First-principles data

* Co₂AlSi₂ (space group P3̄m1): r²SCAN+rVV10 volume 12 Å³/atom
* Sn₂Ge₃SSe₄ (space group R3m), (101̄0) in-plane biaxial strain of +1.2%: GGA-PBEsol volume 23 Å³/atom
* SrCaMg₄O₆ (space group C2/m), (001) in-plane biaxial strain of +1%: rigid-ion Morse (force field) volume 12 Å³/atom
* AgCu₈ (space group P3̄1m): GGA-PBEsol volume 12 Å³/atom